Calculations on gaseous ClNO (name: nitrosyl chloride) with ωB97M-V//ωB97X-D3(BJ) (remark: not checked against measurements) yield a vertical ionization energy of 11.26 eV, an adiabatic ionization energy (the cation is in loosely held pieces) of 10.53 eV, a vertical electron affinity of 1.16 eV and an adiabatic electron affinity (the anion is in loosely held pieces) of 2.23 eV.
Calculations on gaseous MoH(CO)2 (name: dicarbonylhydridomolybdenum) with CCSD(T)//ωB97X-D3(BJ) (remark: not checked against measurements) yield a vertical ionization energy of 7.90 eV and a vertical electron affinity of 1.44 eV.
With r2SCAN-D4//ωB97X-D3(BJ), we obtain for gaseous GeEt4 (name: tetraethylgermane) (remark: not checked against measurements) a vertical ionization energy of 8.71 eV and an adiabatic ionization energy of 8.05 eV.
Calculations on gaseous InHF2 (name: difluorohydridoindium) with PBE0-D3(BJ)//ωB97X-D3(BJ) (remark: not checked against measurements) yield a vertical ionization energy of 12.36 eV, an adiabatic ionization energy (the cation is rearranged) of 8.79 eV, a vertical electron affinity of 0.32 eV, an adiabatic electron affinity of 1.54 eV and an anion vertical detachment energy of 2.56 eV.
Calculations on gaseous SnCl3(dmae) (name: trichloro(2-dimethylaminoethoxo)tin) with r2SCAN-D4//ωB97X-D3(BJ) (remark: not checked against measurements) yield a vertical ionization energy of 9.50 eV, an adiabatic ionization energy (the cation is rearranged) of 8.00 eV, a vertical electron affinity of 0.47 eV, an adiabatic electron affinity of 1.90 eV and an anion vertical detachment energy of 2.93 eV.
Calculations on gaseous BH(OMe)2 (name: dimethoxyborane) with ωB97M-V//ωB97X-D3(BJ) (remark: not checked against measurements) yield a vertical ionization energy of 10.69 eV and an adiabatic ionization energy of 10.23 eV.
Calculations on gaseous TaF4(NHMe) (name: tetrafluoro(methylamido)tantalum) with r2SCAN-D4//ωB97X-D3(BJ) (remark: not checked against measurements) yield a vertical ionization energy of 10.10 eV, an adiabatic ionization energy of 9.08 eV, a vertical electron affinity of 0.38 eV, an adiabatic electron affinity of 0.56 eV and an anion vertical detachment energy of 1.23 eV.
With ωB97M-V//ωB97X-D3(BJ), we obtain for gaseous PtBr4 (name: platinum tetrabromide) (remark: not checked against measurements; a ground state's spin is unsure) a vertical ionization energy of 9.64 eV, an adiabatic ionization energy of 9.41 eV, a vertical electron affinity of 4.91 eV and an adiabatic electron affinity of 5.04 eV.
With CCSD(T)//ωB97X-D3(BJ), we obtain for gaseous SnMe3F (name: fluorotrimethyltin) (remark: not checked against measurements) a vertical ionization energy of 10.26 eV and an adiabatic ionization energy of 9.29 eV.
Calculations on gaseous GaCl2(NEtMe) (name: dichloro(ethylmethylamido)gallium) with B2GP-PLYP-D3(BJ)//ωB97X-D3(BJ) yield a vertical ionization energy of 8.73 eV.
Calculations on gaseous Se(SMe)2 (name: bis(methanethiolato)selenium) with PBE0-D3(BJ)//ωB97X-D3(BJ) (remark: not checked against measurements) yield a vertical ionization energy of 8.40 eV, an adiabatic ionization energy of 7.89 eV, an adiabatic electron affinity of 0.83 eV and an anion vertical detachment energy of 2.06 eV.
Calculations on gaseous SbH3 (name: antimony trihydride) with PBE0-D3(BJ)//ωB97X-D3(BJ) (remark: not checked against measurements) yield a vertical ionization energy of 9.82 eV and an adiabatic ionization energy of 9.27 eV.